First-principles data

1. trigonal Ca1 O5 Zn4 in P3m1: r²SCAN electronic permittivity by r2SCAN 4.11
2. monoclinic Nb2 Se3 in P2_1/m: r2SCAN, from the Fermi surface mean plasma frequency 1.72 eV
3. monoclinic Ca3 Pt7 Si4 in C2/m: r²SCAN mean ε2 of the transitions between bands from 800 to 2500 nm 34.8, mean absorption of a small sphere in water from 700 to 1350 nm 5.5 μm² per μm³, mean absorption of a small sphere in water from 400 to 700 nm 16.3 μm² per μm³
4. hexagonal B1 Nb5 Si3 (11-20) in P6_3/mcm: r²SCAN surface energy 2.47 J/m2
5. trigonal Cu4 Na1 S4 in P-3m1: phonons alone in r2SCAN, at 300 K mean free path of electrons at 300 K in r2SCAN 10.1 nm
6. Sc3MgRu2 in P4/mmm: r²SCAN product of λ and the phonons' mean square energy in r2SCAN, with any correction for spin-orbit coupling 120 meV², logarithmic mean energy of the phonons that couple in r2SCAN, with any correction for spin-orbit coupling 18.5 meV
7. Li2PbSiS4 in I-42m: AMSET without the carriers' screening of phonons (r2SCAN's bands fitted to HSE06's, with spin-orbit coupling) mobility of electrons at 900 K by AMSET 5 cm²/(V s), peak power factor with electrons at 900 K by AMSET 4.0 μW/(cm K²), Seebeck coefficient with 10¹⁹ electrons per cm³ at 900 K by AMSET -406 μV/K, peak figure of merit with electrons at 900 K for an assumed lattice 0.30, mobility of electrons at 900 K by AMSET along the second-best axis 6 cm²/(V s), rate at which polar phonons scatter electrons in the pure crystal at 900 K 671.7 per ps
8. Pt5Ag7 in Pm: r2SCAN+D4 shear modulus 51 GPa, Young's modulus 140 GPa
9. rhombohedral Ba3 O9 W2 in R-3c: an independent-particle absorption spectrum (r2SCAN, shifted to HSE06's gap) calculated height of the onset of absorption above the band gap 0.19 eV, birefringence at 589 nm 0.111, refractive index at 589 nm 2.06
10. tetragonal Cu1 In2 Li1 Te4 in I-4: r2SCAN+rVV10 formation energy -0.53 eV/atom
11. orthorhombic MgSiN2: HSE formation energy -1.25 eV/atom
12. Sr4Pt in Cmce: r2SCAN+rVV10 calculated band gap 0.00 eV